Calculated properties

scalar-relativistic Hartree-Fock run on free pair of neutral xenon and mercury atoms, lowest electronic state found, classical scattering by the repulsive part of the potential, by centre-of-mass energy (remark: not checked against measurements) finished: cross section for momentum transfer at an energy of 100 eV = 6.19 Å², cross section for momentum transfer at an energy of 300 eV = 4.03 Å², cross section for momentum transfer at an energy of 1000 eV = 2.35 Å², cross section for momentum transfer at an energy of 3000 eV = 1.31 Å²
r2SCAN with half a core hole run on indium gallium oxide (amorphous, 3 In per 1 Ga), O atom (neighbours Ga at 1.89 Å (which has 5 O), In at 2.16 Å (5 O), In at 2.22 Å (6 O), In at 2.25 Å (5 O); 3.89 Å from the defect) at an O vacancy (charge +2; the missing O was bonded to 1 In and 2 Ga; nearest metals Ga at 2.1 Å, In at 2.3 Å, Ga at 2.8 Å, In at 3.4 Å and Ga at 3.4 Å), 1 eV broadening, energy scale calibrated to ZnO's measured peak (remark: such values missed their lab check; a learned potential made the glass; includes a lasting rearrangement of the glass) finished: O K-edge absorption onset at a cross section of 0.25 Mb = 531.62 eV, O K-edge XAS centroid (528–548 eV) = 538.83 eV, O K-edge XANES peak energy (peak 1 of 4) = 535.0 eV, O K-edge NEXAFS peak energy (2nd peak out of 4) = 537.1 eV, O K-edge XANES peak position (peak 3 of 4) = 538.6 eV, O K-edge XANES peak energy (peak 4 of 4) = 540.8 eV
DFT-r2SCAN run on oxygen interstitial (O_i) in amorphous In-Ga oxide with In:Ga = 2:1, at a site where it rests at charge 0 as a peroxide ion, with O bonded to In at 2.12 Å, In at 2.19 Å, and O bonded to In at 2.22 Å, In at 2.25 Å, In at 2.35 Å (remark: a learned potential made the glass; not checked against measurements, and a related check on crystals missed; the RPA puts such levels lower in energy; one site in one model) finished: E_CBM - E(0/2-) = 0.64 eV
transition-state theory on r2SCAN+rVV10 run on OH-terminated amorphous SiO₂ (4.1 OH nm⁻²), reaction [C2H3O2]* + Mo(CO)6 → [C2H3O2]Mo(CO)5* + CO at a full inhibitor layer of acetic acid (bound by AcOH + OH* → C2H3O2* + H2O; 3.4 per nm²), less one molecule per cell,, 1.45 nm² cell, gas at 10 Pa (remark: not checked against measurements; one patch of a glass that a learned potential made; the slab has a lower form; with estimated vibrations) finished: log10(ν / s⁻¹) of the reaction out of the adsorbed state at 250 °C = 13.4, base-10 logarithm of the unimolecular rate constant from the adsorbed state in s⁻¹ at 250 °C = -0.7
PBE0-D3(BJ)//ωB97X-D3(BJ) run on gaseous Mo(MeCp)(CO)⁻, triplet, anion of: carbonyl(methylcyclopentadienyl)molybdenum (remark: the singlet is spin-contaminated, so the true gap may differ much; a ground state's spin is unsure) finished: E(singlet) − E(triplet) = 0.04 eV
harmonic transition-state theory on r2SCAN+rVV10//rev-vdW-DF2 run on reaction Ni(tmeda)Cl2* + Al* → Ni(tmeda)Cl* + AlCl* on Al/Ni-terminated NiAl(110), tmeda: tetramethylethylenediamine (remark: the same calculation in rev-vdW-DF2 missed its lab check on barriers) finished: 200 °C forward rate constant per site at unit coverages, log10(k/s⁻¹) = 9.8, 300 °C forward rate constant per site at unit coverages, log10(k/s⁻¹) = 10.3, 400 °C forward rate constant per site at unit coverages, log10(k/s⁻¹) = 10.7, log10 k_b (s⁻¹ per site, unit coverages) at 300 °C = -5.9
DFT-HSE06 run on F on O's site in amorphous In-Ga-Zn oxide (In:Ga:Zn = 2:1:3), at an O site originally bonded to In at 2.15 Å, In at 2.18 Å, In at 2.22 Å, In at 2.28 Å (remark: a learned potential made the glass; not checked against measurements; one site in one model; includes a lasting rearrangement of the glass) finished: E_CBM - E(+/-) = -1.22 eV
ωB97M-V//ωB97X-D3(BJ) run on gas-phase dissociative ionization e⁻ + SnCl3(OMe) → SnCl3 + OCH3⁺ (rearranged) + 2 e⁻ (remark: not checked against measurements) finished: E_th (thermochemical, 0 K) = 10.18 eV
HSE06 ΔSCF on r2SCAN+rVV10 geometries run on clean (101)-oriented anatase-type TiO₂ surface, Cl atom (in Cl3MoO; bonded to Mo; Cl-Mo 2.29 Å) of reacted MoOCl4 (split into Cl3MoO (on O and Ti) and Cl (on Ti)), coverage 0.86 per nm² (remark: its lab check passed, but had no case like this; other products may be lower) finished: Cl 2p3/2 XPS peak position on a binding-energy scale zeroed at the adsorbate-free surface's vacuum level and calibrated with one measured line = 204.32 eV
r2SCAN + a Boltzmann size-effect model run on A15 Mo3Ge (space group Pm-3n), (110) top surface, current in that plane and perpendicular to [001], single crystal with fully diffuse surfaces (remark: not checked against measurements; its bulk resistivity comes from a calculation that missed its lab check) finished: resistivity of a 5 nm wide square wire at 295 K = 32.7 μΩ-cm, resistivity of a 10 nm wide square wire at 295 K = 23.6 μΩ-cm, resistivity of a 20 nm wide square wire at 295 K = 19.1 μΩ-cm
HISS run on single Cl-for-O substitution in an amorphous oxide with cation composition In:Ga:Zn = 2:1:1, at an O site originally bonded to Ga at 1.83 Å, Ga at 1.84 Å, Zn at 2.03 Å (remark: a learned potential made the glass; not checked against measurements; one site in one model) finished: O-vacancy filling reaction energy vs. ½Cl₂ (q_empty = 0, q_filled = +1, E_F at CBM, favorable below zero) = -1.53 eV, O-vacancy filling reaction energy vs. ½Cl₂ (q_empty = +2, q_filled = +1, E_F at CBM, favorable below zero) = -1.38 eV
harmonic transition-state theory on RPBE//rev-vdW-DF2 run on decomposition of SiH₄* to SiH₃* + H* over silicon-terminated tetragonal MoSi₂(112) with preadsorbed fluorine (14.5 atoms/nm²), 1.24 nm² cell (remark: the surface itself rearranges; the layer rearranges into a higher form than its reference, and a lower one may exist; an adsorbed state may be short-lived; the layer has a lower arrangement that the search missed; the barrier may be too high, as the path starts above the reactants' lowest state; the saddle has no imaginary mode on a rigid slab; may include a further rebuilding of the surface) finished: log10 k_b (s⁻¹ per site, unit coverages) at 300 °C = 1.4
r2SCAN+rVV10 run on vacuum-separated Hf₀.₅Zr₀.₅O₂ (001) slab containing 5 cation layers and constructed from the monoclinic structure (space group P21/c), Hf and Zr in alternate planes, bare (remark: not checked against measurements) finished: mean cation Bader charge Q_B in cation layer 1 from the higher-vacuum-level side = 2.60 e, mean cation Bader charge Q_B in cation layer 2 from the higher-vacuum-level side = 2.66 e, mean cation Bader charge Q_B in cation layer 3 from the higher-vacuum-level side = 2.66 e, mean cation Bader charge Q_B in cation layer 4 from the higher-vacuum-level side = 2.66 e, mean cation Bader charge Q_B in cation layer 5 from the higher-vacuum-level side = 2.59 e
r2SCAN on r2SCAN+rVV10 geometries run on substrate-free HfO₂ film 6 cation layers thick, cut parallel to the (001) plane of the antipolar Pbca crystal, indexed on a 10.0 × 5.2 × 5.0 Å cell, with 2 HF taken up on each face per 52 Å² cell (remark: not checked against measurements) finished: specific surface energy (mean of both faces, relative to the crystal and free HF at 0 K) = 0.4 J/m2, relative energy ΔE taking the bulk m-phase (P21/c) and isolated HF at 0 K as zero = 141.6 meV per cation, bulk energy of the parent phase with respect to monoclinic P21/c bulk = 44.1 meV per cation, E_ads per HF on the clean slab (negative if exothermic) = -2.541 eV
PBEsol on HSE06 geometries run on diamond cubic Si (space group Fd-3m), Se on Si's site, charge +1, spin 1/2, about Td symmetry, nucleus: Si with 4 Si at 2.36 Å, 4.5 Å from the atom with the most spin, mean of 6 alike finished: net spin within the atom's Voronoi cell = 0.001 electrons
LAK on r2SCAN geometries run on amorphous In-Ga-Zn oxide (In:Ga:Zn = 1:3:2), In atom (bonded to 5 O; 3.91 Å from the defect) at interstitial H (charge -1; as a hydroxyl; nearest metals Ga at 2.4 Å, Zn at 2.5 Å, In at 3.1 Å, Ga at 3.4 Å and Zn at 3.7 Å) (remark: such values missed their lab check, which had only other elements; a learned potential made the glass; it may ionize in a larger cell; metals trap two of the electrons, and in HSE06 such forms are almost never as stable as charge +1; the sign means little, as η is near 1) finished: ¹¹⁵In quadrupolar coupling constant C_Q = 180 MHz